Computed values

HSE06 gives As on Al's site in alpha-Al2O3 (R-3c) (charge -1, spin 1/2, about C3 symmetry, nucleus: Al with 6 O at 1.87 to 1.98 Å, 3.19 Å from the atom with the most spin) (remark: the isotropic part lacks core polarization) an isotropic hyperfine parameter a for ²⁷Al of -6.67 MHz and a ²⁷Al dipolar hyperfine coupling b (A∥ = a_iso + 2b) of 0.96 MHz.